a-InGaZnO4 (cooling rate 3 K/ps), O atom (bonded to 1 Ga and 2 Zn; 3.74 Å from the defect) at interstitial H (charge +1; as a hydroxyl; nearest metals Ga at 2.5 Å, Zn at 2.7 Å, Zn at 2.7 Å, In at 2.8 Å and Zn at 2.8 Å) by LAK on r2SCAN geometries (remark: such values missed their lab check; a learned potential made the glass) → quadrupole coupling C_Q of ¹⁷O 3.40 MHz